Q: What does r2SCAN meta-GGA give for AlO4Zn2 (space group I4/mmm)?
A: The ΔEf is -1.69 eV atom⁻¹.

Task: estimate the HSE06+D3 result for C16H12O2 (space group P2_1/c).
Answer: calculated electronic band gap 2.81 eV

Task: estimate the MS-B86bl result for CuNiO2 (space group I4_122) ((100) in-plane biaxial strain of +2%).
Answer: DOS within ~0.2 eV of EF 0.620 states/eV per atom

Task: estimate the PET-MAD-S 1.6 (machine-learned potential) result for InLaS2 (space group R-3m) (remark: without LO-TO splitting).
Answer: highest-frequency Γ mode without LO–TO splitting 234 cm^-1

Q: What does r²SCAN+D4 give for BaMg6Ag4 (space group P-6m2) (remark: doubtful: it includes the strain energy of another functional's geometry)?
A: The ΔEf is -0.15 eV atom⁻¹.

Q: What does v2-sregTM give for Co4Ni3Pd2Pt (space group P4mm) (at p = 10 GPa)?
A: The magnetization M is 1.00 μB per atom.

Q: What does r2SCAN meta-GGA give for BaClTe (space group C2/m)?
A: The electron effective mass is 1.34 m₀.

Q: What does rVV10 give for ClGeH3 (space group Cmc2_1) (at p = 2 GPa)?
A: The frequency of the lowest Γ-point optical mode (negative values denote imaginary frequencies) is 58.81 cm^-1.